DFT results

O vacancy with added NH near the interface of nitrided SiO2 on the polar faces of 4H-SiC, 0.9 Å into the amorphous SiO2 from interface 1, the Si face, (0001), of 4H-SiC against nitrided SiO2 | r2SCAN meta-GGA (remark: one site in one model; the passivant doesn't stay bonded at the defect; includes a wider rearrangement of the stack; not checked against measurements) | dissociation energy into the defect plus a free NH radical (positive if bound), charge 0 conserved 6.62 eV | binding energy (positive if bound) relative to a free NH radical (Fermi level at mid-gap of 4H-SiC) 6.62 eV | binding energy (positive if bound) relative to a free NH radical (Fermi level at the CBM of 4H-SiC) 6.62 eV
O vacancy decorated with NH near the interface of amorphous La2O3 on amorphous SiO2, 0.5 Å into the amorphous La2O3 from interface 1 | HSE06 hybrid DFT (remark: one site in one model; a nearby site is lower; a lower state of another sort isn't counted; a lower structure may be missing; the passivant doesn't stay bonded at the defect; a lower electronic state wasn't relaxed; includes a wider rearrangement of the stack; an unsure charge correction; its depth differs with its charge; not checked against measurements) | BE w.r.t. free NH radical (E_F at amorphous La2O3 VB maximum, positive = bound) 11.23 eV
an O vacancy with added NH near the interface of amorphous SiO2 on amorphous InGaZnO4 (model 2), 6.6 Å into the amorphous InGaZnO4 from interface 1 | r2SCAN meta-GGA (remark: one site in one model; a nearby site is lower; a lower state of another sort isn't counted; a lower structure may be missing; the passivant doesn't stay bonded at the defect; its depth differs with its charge; not checked against measurements) | BE w.r.t. free NH radical (E_F at amorphous InGaZnO4 VB maximum, positive = bound) 3.08 eV
an S vacancy with added NH near the interface of amorphous HfO2 on monolayer MoS2, 1.5 Å into the monolayer MoS2 from interface 1 | HSE06+D3(BJ) (remark: one site in one model; the passivant doesn't stay bonded at the defect; includes a wider rearrangement of the stack; not checked against measurements) | dissociation energy into the defect plus a free NH radical (positive if bound), charge +1 conserved 7.23 eV | dissociation energy into the defect plus a free NH radical (positive if bound), charge 0 conserved 6.81 eV | binding energy (positive if bound) relative to a free NH radical (Fermi level at the VBM of monolayer MoS2) 7.43 eV | binding energy (positive if bound) relative to a free NH radical (Fermi level at mid-gap of monolayer MoS2) 6.81 eV | binding energy (positive if bound) relative to a free NH radical (Fermi level at the CBM of monolayer MoS2) 5.99 eV